compound & symmetry & theory & remark & ratio of the best direction's lattice thermal conductivity to the worst's at 300 K by the Boltzmann equation in r2SCAN & lattice thermal conductivity in its worst direction at 300 K by the Boltzmann equation in r2SCAN [W/(m K)] & mean lattice thermal conductivity at 300 K by the Boltzmann equation in r2SCAN [W/(m K)] \\
\hline
ZnSb2 & C2/c & Boltzmann equation in r2SCAN & without scattering by electrons & 1.13 & 8.53 & 9.12 \\